First-principles data

Task: estimate the r2SCAN+rVV10 result for one tantalum atom on an unsupported 1T-SnS₂ monolayer with two sulfur vacancies, one on each side, at the closest possible distance (at the transition state for passing through).
Answer: absolute out-of-plane displacement from the sheet mid-plane 1.02 Å, Q_B(Ta) 1.54 e, local magnetic moment on the Ta atom from Hirshfeld partitioning 0.01 μB, spin moment of the whole cell (N↑ − N↓) 1 μB, nearest-neighbour Ta–S distance 2.15 Å and nearest-neighbour Ta–Sn distance 2.82 Å

Task: estimate the detailed balance with unit sticking on r2SCAN+rVV10//rev-vdW-DF2 result for SiCl4 adsorbed on Co/Si-terminated CoSi(100) (remark: the same calculation in rev-vdW-DF2 missed its lab check on binding energies; the slab's lower magnetic state isn't used).
Answer: log10 of the thermal desorption rate constant k_des in s⁻¹ at 200 °C 8.7, log10 of the thermal desorption rate constant k_des in s⁻¹ at 300 °C 9.9 and log10 of the thermal desorption rate constant k_des in s⁻¹ at 400 °C 10.7

Task: estimate the PBEsol ΔSCF on r2SCAN+rVV10 geometries result for a C atom (in C12H31N4W; bonded to 3 H and C; one of 6 alike) of reacted W(NtBu)2(NMe2)2 (turned into C12H31N4W (with H from the slab, on O)) on am-Al₂O₃ with a surface OH concentration of 7.2 per nm² (coverage 0.45 per nm²) (remark: not checked against measurements; one small patch, and a learned potential made the glass; the surface is metastable, as it has a lower form; other products may be lower).
Answer: core-level C 1s binding-energy shift (relative to C bonded to 3 H and C in gaseous W(NtBu)2(NMe2)2) 0.33 eV

Q: What does ωB97X-D3(BJ) give for the gas-phase reaction Al(CH3)3 + Si(OH)(OSiH3)3 → Al(CH3)2(OH) + Si(CH3)(OSiH3)3 (second reactant: a molecular model of a lone silanol; surface modeled: silica)?
A: The bond length r(Al–C) (reactant 1, reacting bond) is 1.96 Å, the MBO of the reacting Al–C bond in reactant 1 is 1.05, the atomic charge of Al in the first reactant from Hirshfeld population analysis is 0.59 e, the internuclear distance of the reacting Si–O bond in the second reactant is 1.63 Å, the Mayer bond order (MBO) of the reactive Si–O bond in the second reactant is 1.34 and the Hirshfeld stockholder charge on the Si atom where the second reactant reacts is 0.61 e.

Task: estimate the B2GP-PLYP-D3(BJ)//ωB97X-D3(BJ) result for the gas-phase ion-pair formation e⁻ + Zr(NH2)(NMe2) → Zr(NMe2)⁺ (rearranged) + NH2⁻ + e⁻ (remark: not checked against measurements; a ground state's spin is unsure).
Answer: thermochemical threshold at 0 K 9.26 eV

Q: What does DFT-r2SCAN give for a Ga atom (bonded to 4 O; 3.61 Å from the defect) at an O vacancy holding one H (charge -1; as H on metal; the missing O was bonded to 3 In and 1 Ga; nearest metals In at 1.6 Å, In at 1.8 Å, In at 2.2 Å, Zn at 3.5 Å and Ga at 3.6 Å) in am-InGaZnO₄ (remark: not checked against measurements; a learned potential made the glass; metals trap two of the electrons, and in HSE06 such forms are almost never as stable as charge +1; without the cell's charged background, about 0.2 eV higher per unit of positive charge; with the core hole its sign may differ)?
A: The initial-state Ga 1s binding energy relative to the average for gallium in the defect-free film is -0.01 eV and the Ga 1s binding energy shift in the initial-state approximation, relative to the same atom without the defect is 0.09 eV.

Q: What does ωB97X-D3(BJ) give for gaseous IrCp(cod) (name: (1,5-cyclooctadiene)(cyclopentadienyl)iridium)?
A: The Hirshfeld partial charge on iridium is 0.19 e, the sum of Hirshfeld atomic charges over the C5H5 ligand is 0.00 e and the Hirshfeld charge on the 1,5-cyclooctadiene ligand is -0.19 e.

Task: estimate the r2SCAN+rVV10 result for the etch step (*F)3(*O)2(*OH)HfF → the surface without it + HfF4(g) (HfF4 leaving; once the site has reacted with 4 HF) on pristine monoclinic HfO₂(001) (1.06 nm² cell) (remark: not checked against measurements; the surface is metastable, as it has a lower form).
Answer: ΔE_r for forming the separated products 3.83 eV and energy to desorb the gaseous product 2.82 eV